Calculations on the (1 1 2) facet of Si2BP in I-42d with r2SCAN+rVV10 (remark: about 0.5 eV less on a face of like energy) yield a semilocal electron affinity of 4.83 eV and a semilocal ionisation energy of 5.34 eV. Calculations on the (100) surface of ScP5 in P21/m with r2SCAN+rVV10 yield a semilocal electron affinity of 4.87 eV and a semilocal ionisation energy of 5.23 eV. Calculations on the (1 1 0) facet of tetragonal SrHfO3 in I4/mcm with r2SCAN+rVV10 (remark: from the mean of two faces 1.5 eV apart; about 1.8 eV more on a face of like energy; the crystal distorts in a learned potential) yield a semilocal electron affinity of 0.69 eV and a semilocal ionisation energy of 5.40 eV. With r2SCAN+rVV10, we obtain for the (0 1 0) facet of NH4BAsO4F in Cc (remark: a learned potential puts a cut that couldn't be used 0.08 J/m² lower) a semilocal electron affinity of 2.51 eV and a semilocal ionisation energy of 7.98 eV. With r2SCAN+rVV10, we obtain for the (100) surface of zircon-type ScAsO4 in I41/amd a semilocal electron affinity of 3.68 eV and a semilocal ionisation energy of 8.39 eV. Calculations on the (1 3 2) facet of Cd4BeTe5 in I-4 with r2SCAN+rVV10 yield a semilocal electron affinity of 3.94 eV and a semilocal ionisation energy of 5.52 eV. With r2SCAN+rVV10, we obtain for the (0 1 0) facet of TiSnO4 in Cmmm (remark: the crystal distorts in a learned potential) a semilocal electron affinity of 5.29 eV and a semilocal ionisation energy of 7.51 eV. With r2SCAN+rVV10, we obtain for the (011) surface of Sn2SiS6 in Ibam (remark: the crystal distorts in a learned potential) a semilocal electron affinity of 4.56 eV and a semilocal ionisation energy of 6.55 eV. With r²SCAN, we obtain for the (1 0 0) facet of SrLaInO4 in Pca2_1 (remark: about 1.4 eV more on a face of like energy) a semilocal electron affinity of 0.82 eV and a semilocal ionisation energy of 4.31 eV. With r2SCAN+rVV10, we obtain for the (1 1 2) facet of Os2Si3 in P-4c2 (remark: a learned potential puts a cut that couldn't be used 0.25 J/m² lower; the crystal distorts in a learned potential) a semilocal electron affinity of 4.46 eV and a semilocal ionisation energy of 5.30 eV. Calculations on the (1 1 0) facet of Ca2Si5N8 in Cc with r2SCAN+rVV10 yield a semilocal electron affinity of 1.79 eV and a semilocal ionisation energy of 5.52 eV. Calculations on the (0001) facet of InGeSe in R-3m with r2SCAN+rVV10 yield a semilocal electron affinity of 4.83 eV and a semilocal ionisation energy of 5.23 eV. Calculations on the (2 1 1) facet of YCu3Cr4O12 in Im-3 with r2SCAN+rVV10 (remark: from the mean of two faces 0.6 eV apart; a learned potential puts a cut that couldn't be used 0.15 J/m² lower) yield a semilocal electron affinity of 5.41 eV and a semilocal ionisation energy of 5.71 eV. With r2SCAN+U+rVV10, we obtain for the (1 1 0) facet of inverse spinel NiFe2O4 in Imma a semilocal electron affinity of 4.05 eV and a semilocal ionisation energy of 5.74 eV. Calculations on the (1 1 0) facet of HgBeS2 in I-42d with r2SCAN+rVV10 yield a semilocal electron affinity of 4.11 eV and a semilocal ionisation energy of 6.11 eV. With r2SCAN+rVV10, we obtain for the (1 1 -1) facet of ordered CuGaTe1.5Se0.5 in C2 a semilocal electron affinity of 4.15 eV and a semilocal ionisation energy of 4.84 eV. Calculations on the (0 0 1) facet of CuIn2AsTe2 in I-4m2 with r2SCAN+rVV10 yield a semilocal electron affinity of 4.42 eV and a semilocal ionisation energy of 4.70 eV. With r2SCAN+rVV10, we obtain for the (0 0 1) facet of C2N2 in Pbca (remark: about 0.5 eV more on a face of like energy) a semilocal electron affinity of 4.11 eV and a semilocal ionisation energy of 8.95 eV. Calculations on the (0 1 0) facet of MgCd2Te3 in Cc with r2SCAN+rVV10 yield a semilocal electron affinity of 3.98 eV and a semilocal ionisation energy of 5.77 eV. With r²SCAN, we obtain for the (2 0 -1) facet of La2CrO6 in C2/c a semilocal electron affinity of 4.23 eV and a semilocal ionisation energy of 6.72 eV. With r2SCAN+rVV10, we obtain for the (1 0 0) facet of Cd2ZnO3 in Imm2 a semilocal electron affinity of 5.63 eV and a semilocal ionisation energy of 5.82 eV. With r2SCAN+rVV10, we obtain for the (0 0 1) facet of PbSeO3 in P2_1/m a semilocal electron affinity of 2.38 eV and a semilocal ionisation energy of 5.71 eV. With r2SCAN+rVV10, we obtain for the (1 1 1) facet of Tl2BiSbTe4 in P2/m (remark: about 0.9 eV more on a face of like energy) a semilocal electron affinity of 4.05 eV and a semilocal ionisation energy of 4.39 eV. With r2SCAN+rVV10, we obtain for the (0 0 1) facet of Cu2HgSiTe4 in I-42m (remark: about 0.4 eV more on a face of like energy) a semilocal electron affinity of 4.14 eV and a semilocal ionisation energy of 4.53 eV. Calculations on the (001) surface of Pb3Ti2O7 in I4/mmm with r2SCAN+rVV10 (remark: the crystal distorts in a learned potential) yield a semilocal electron affinity of 3.02 eV and a semilocal ionisation energy of 4.78 eV. Calculations on the (1 1 0) facet of ordered Cd0.75Zn0.25Se in P-43m with r2SCAN+rVV10 yield a semilocal electron affinity of 4.83 eV and a semilocal ionisation energy of 6.00 eV. With r2SCAN+U+rVV10, we obtain for the (001) surface of Rb2MnF4 in I4/mmm a semilocal electron affinity of 0.06 eV and a semilocal ionisation energy of 3.90 eV. Calculations on the (1 1 1) facet of SbBO3 in C2/c with r2SCAN+rVV10 yield a semilocal electron affinity of 2.12 eV and a semilocal ionisation energy of 6.01 eV. Calculations on the (10-10) facet of langasite-type Sr3Ga3TaSi2O14 with r2SCAN+rVV10 yield a semilocal electron affinity of 2.63 eV and a semilocal ionisation energy of 7.32 eV. With r2SCAN+rVV10, we obtain for the (0 1 0) facet of ordered ZnTe0.25S0.75 in Pmm2 a semilocal electron affinity of 3.77 eV and a semilocal ionisation energy of 5.29 eV. Calculations on the (1 1 0) facet of eulytine-type Bi4Ge3O12 with r²SCAN yield a semilocal electron affinity of 2.64 eV and a semilocal ionisation energy of 6.82 eV. Calculations on the (1 1 0) facet of AgCd2AlTe4 in I-42m with r2SCAN+rVV10 (remark: about 0.3 eV less on a face of like energy) yield a semilocal electron affinity of 3.89 eV and a semilocal ionisation energy of 5.44 eV.